DFT results

| Formula | Case | Method | Remark | Isotropic ¹¹⁵In hyperfine coupling a [MHz] | Axial ¹¹⁵In hyperfine coupling b (A∥ = a + 2b) [MHz] |
|---|---|---|---|---|---|
| cubic In2O3 | Cd_In center, charge 0, spin 1/2, on the In site with 6 O at a mean 2.19 Å, about C2 symmetry, nucleus: In with 6 O at 2.13 to 2.20 Å, 4.14 Å from the atom with the most spin, mean of 2 alike | r²SCAN on HSE06 geometries | the isotropic part lacks core polarization | -29.7 | -0.42 |